{"formula": "Cu", "sg": "Fm-3m", "case": "open step along [11-2] on the (111) surface, unreconstructed, one layer high, from the vicinal (243) surface with terraces 7.6 Å wide", "xc": "LDA on rescaled PBEsol geometries", "remark": "the same calculation in r2SCAN+rVV10 missed its lab check", "formation energy per step-edge period [meV]": 660, "formation energy per unit length of step edge [meV/Å]": 152.8}
{"formula": "a shorted capacitor of polar (Pca21) Hf0.5Zr0.5O2 (001) between Mo(110) electrodes", "case": "8 cation planes thick, ordered alloy, bcc Mo strained to fit the film, abrupt single-domain model, polarization counted from cubic fluorite, polarized from bottom to top, with one O vacancy in the outermost layer at the top interface, one per 79 Å², neutral cell, planes counted from the interface that the polarization points away from", "xc": "r2SCAN+rVV10", "remark": "not checked against measurements", "layer-resolved density of states at E_F for cation layer 1 [per eV per cation]": 0.090, "layer-resolved density of states at E_F for cation layer 2 [per eV per cation]": 0.0053, "layer-resolved density of states at E_F for cation layer 3 [per eV per cation]": 0.00029, "layer-resolved density of states at E_F for cation layer 4 [per eV per cation]": 2.4e-05, "layer-resolved density of states at E_F for cation layer 5 [per eV per cation]": 5.8e-05, "layer-resolved density of states at E_F for cation layer 6 [per eV per cation]": 0.00070}
{"formula": "aqueous Si–N bond hydrolysis in the silicon nitride model cluster SiF₃-N(SiH₃)₂ with assistance from H₂PO₄⁻", "case": "3 extra explicit H2O, [etchant] = 1 M, associative pathway", "xc": "r2SCAN-D4/SMD//B3LYP-D4", "remark": "this method missed its lab check; another path, with a much lower barrier, may be taken instead; ωB97M-V's Si-N barriers are far below those from measured etch rates", "largest free energy barrier at 25 °C measured from the reactants or any preceding on- or off-pathway minimum [kJ mol⁻¹]": 39.7, "log10 of the pseudo-first-order Eyring rate constant per bond in s⁻¹ at 25 °C and 1 mol/L etchant": 5.8}
{"formula": "Si–H bond oxidation in SiHF₂-H by aqueous HO₂⁻", "case": "reactants plus 3 explicit H2O, etchant conc. 1 M, multistep oxidative route", "xc": "ωB97M-V/C-PCM//B3LYP-D4", "remark": "this method missed its lab check; no saddle was found, so a constrained structure stands in for it", "Gibbs free energy of the first transition state (Si-O bond formation and H transfer) relative to the separated reactants at 25 °C [kJ mol⁻¹]": 22.5}